First-principles data

Formula & Space group & System & Functional & Remark & Result \\
\hline
a-SiO₂ terminated by OH at an areal density of 4.1 nm⁻² & - & band of the Si-O stretch of OH bonded to Si (mixed with the motion of the slab's own bonds; the lower in wavenumber of 2 such; 2 modes per cell) at the reacting site before the step O-H* + O-HfBr3* → (O)2HfBr2* + HBr (earlier: HfBr4 binds at O-H and loses Br as HBr), lateral cell size 1.5 nm² & r²SCAN+rVV10 & not checked against measurements; one small patch, and a learned potential made the glass & infrared intensity (per cell, field normal to the surface) 56 km/mol \\
monoclinic HfO₂ & - & defect pair of Sn incorporated on the Hf sublattice and C incorporated on the O sublattice, on O bonded to 3 Hf at 2.08 Å on average, magnetization 0 μB per cell at charge +2 and 1 μB per cell at charge +1, not the lowest-energy form at charge +1 & HSE06 & it has rearranged away from the named sites; one charge is never the lowest (negative U) & mass-weighted displacement ΔQ between the charge states (+2/+1) 4.02 amu^½ Å; largest displacement of an atom between the charge states (+2/+1) 0.40 Å \\
aqueous cleavage of the B-N bond of B(NH₂)₂-NHB(NH₂)₂ (a cluster model of boron nitride) by water & - & associative route in pure H₂O, 3 explicit waters in addition to the reactants & PBE0-D3(BJ)/SMD//B3LYP-D4 & this method missed its lab check; the change with temperature is unreliable & log10 of the Eyring rate per bond in s⁻¹ (80 °C, in pure water) -2.0; log10 of the Eyring rate per bond in s⁻¹ (160 °C, in pure water) -0.9 \\
beta-Ga₂O₃ & - & defect pair of a Li interstitial and Fe incorporated on the Ga sublattice, lowest-energy structure taken separately for each charge & HSE06 & not checked against measurements & relaxation volume (charge +1, Fermi level at the valence band top) 7.4 Å³; relaxation volume (charge +1, Fermi level at the conduction band bottom) 14.8 Å³ \\
the reaction CoCp(CO)2* → CoCp(CO)* + CO* on Co/Si-terminated CoSi(100) precovered with 6.4 Cl per nm² & - & 1.56 nm² cell & harmonic transition-state theory on rev-vdW-DF2 & this method missed its lab check on clean surfaces' barriers; the surface itself rearranges; the layer rearranges into a higher form than its reference, and a lower one may exist; the barrier may be too high, as the path starts above the reactants' lowest state; may be too fast, as any rise to the separated fragments isn't counted & log10 of the forward rate constant in s⁻¹ (200 °C) 2.6; log10 of the forward rate constant in s⁻¹ (300 °C) 4.4; log10 of the forward rate constant in s⁻¹ (400 °C) 5.7 \\
Ge diffusion along the Σ11 (113)[1-10] symmetric tilt grain boundary in fcc Ir & - & - & PBEsol & the same calculation in r2SCAN missed its lab check & migration barrier of the pair of substitutional Ge and a vacancy on Ir sites (along [1-10]) 1.61 eV; migration barrier of the pair of substitutional Ge and a vacancy on Ir sites (along [33-2]) 2.47 eV \\
clean GaN(101̄0) & - & N atom (in H3N2; bonded to 2 H and N, and to Ga of the surface; donating an H bond to N) of the adsorbed product of the step N2H4 → NHNH2* + H* (N2H4 dissociates at a bond to H), coverage 1.01 × 10¹⁴ cm⁻² & PBEsol ΔSCF on r²SCAN+rVV10 geometries & its lab check passed, but had no case like this; the product may have lower forms & core-level N 1s binding energy (from the vacuum level of the adsorbate-free surface, calibrated to one measured line) 405.75 eV; core-level N 1s binding-energy shift (relative to the substrate's own line) 3.67 eV \\
reaction Ni(Me-amd)2(g) + 4 O2(g) → Ni(s) + 4 CO2(g) + 4 HCN(g) + 7 H2(g) & - & Me-amd: N,N'-dimethylacetamidinate & r²SCAN+rVV10//rev-vdW-DF2 & this method missed its lab check, putting depositions too far uphill & electronic reaction energy -7.93 eV; reaction free energy with each gas at 1 bar (200 °C) -15.72 eV; reaction free energy with each gas at 1 bar (300 °C) -17.01 eV; reaction free energy with each gas at 1 bar (400 °C) -18.32 eV \\
amorphous 2:3:1 indium-gallium-zinc oxide & - & In atom (with a share of the trapped electrons; neighbours O at 2.18, 2.25, 2.25, 2.37 and 2.42 Å; nearest metal Ga at 2.65 Å; 5.7 Å from the defect) at interstitial H (charge -1; as a hydroxyl; nearest metals Ga at 2.3 Å, Ga at 2.4 Å, In at 2.7 Å, In at 2.8 Å and In at 3.0 Å) & r²SCAN & not checked against measurements; a learned potential made the glass; metals trap two of the electrons, and in HSE06 such forms are almost never as stable as charge +1; includes a lasting rearrangement of the glass; without the cell's charged background, about 0.2 eV higher per unit of positive charge; with the core hole its sign may differ & initial-state In 1s binding-energy shift (relative to its element's mean in the defect-free film) 0.38 eV; initial-state In 1s binding-energy shift (relative to the same atom without the defect) 0.34 eV \\
TaN & P-6m2 & free-standing 1.3 nm thick (0001) film, 9 atomic layers, both faces Ta-terminated, with 6.7 N atoms/nm² adsorbed in an ordered layer on the top face & PBEsol on rescaled r²SCAN geometries & not checked against measurements & adsorption energy per N atom (against ½ N2, negative if bound, without zero-point energy) -2.52 eV \\
cubic Sc₂O₃ & Ia3̄, cubic & defect pair of a missing O atom and N incorporated on the O sublattice, charge -1, C1 symmetry, local vibrational mode: the only one & r²SCAN & may lie within the host's longitudinal optical band & share of the mode's kinetic energy (on the defect's N) 0.55; share of the mode's kinetic energy (on a Sc 2.05 Å from the defect's N) 0.03; angle of the motion from a ⟨111⟩ direction (for the defect's N) 27 degrees \\
short-circuited NiAl(001)/Ga₀.₆₇Sc₀.₃₃N(0001)/NiAl(001) capacitor with a wurtzite film and Al-terminated electrodes & - & 8 cation layers, cation-ordered alloy with the minority species in zigzag chains, CsCl-structured NiAl strained into lattice match with the film, sharp-interface monodomain model & LDA on r²SCAN+rVV10 geometries & not checked against measurements & out-of-plane electric field in the film (negative if it opposes the polarization) 5.1 MV/cm \\